Computed values

- C2 Si1 Ti1 [R3m]: MACE-MPA-0 (machine-learned potential) volume 11.8 Å³ per atom